First-principles data

r2SCAN run on cubic GaAs (space group F4̄3m), sheared along [112̄] on (111), cell otherwise free to relax finished: Ga-As bond length (most elongated bond of this type) under a shear strain of 38.5% = 2.547 Å, Ga-As bond length (most elongated bond of this type) under a shear strain of 42% = 2.559 Å, Ga-As bond length (most elongated bond of this type) under a shear strain of 45.5% = 2.569 Å